Q: What does r2SCAN ΔSCF on r2SCAN+rVV10 geometries give for a surface Ti atom (bonded to 5 O, and to O of the adsorbate; 1.3 Å below the adsorbate-free surface's top heavy atom; one of 2 alike) beside reacted HCOOH (split into CHO2 (on Ti) and H (on O)) on bare (110)-oriented surface of rutile-structured TiO₂ (θ = 0.87 nm⁻²) (remark: other products may be lower; less sure for a transition metal in a compound)?
A: The initial-state part of the Ti 2p3/2 shift (relative to the substrate's own line) is 0.19 eV.